Calculations on CsSrGaSe3 [Cmcm] with r2SCAN+rVV10 yield a density-of-states mass of conduction electrons of 0.39 m_e, a conduction band effective density of states Nc at 300 K of 6.2e+18 per cm³, an energy distance from the lowest conduction band to the next of 0.48 eV, a valence-band hole effective mass of 1.1 m_e, an effective hole mass for density of states calculations of 2.9 m_e and an effective density of states in the valence band at 300 K of 1.2e+20 per cm³.

Calculations on CaGeN2 [I-42d] with r2SCAN yield a density-of-states mass of conduction electrons of 0.32 m_e, a conduction band effective density of states Nc at 300 K of 4.6e+18 per cm³, an energy distance from the lowest conduction band to the next of 1.14 eV, a valence-band hole effective mass of 0.98 m_e, an effective hole mass for density of states calculations of 1.2 m_e and an effective density of states in the valence band at 300 K of 3.2e+19 per cm³.